DFT results

spinel zinc manganite | r2SCAN+U | electron DOS effective mass: 2.1 m0 | conduction-band effective DOS at 300 K: 7.4e+19 cm^-3 | energy separation to the next conduction band of the same spin: 0.08 eV | effective hole mass: 2.2 m0 | m*_DOS,h: 5.1 m0 | effective density of states in the valence band at 300 K: 2.9e+20 cm^-3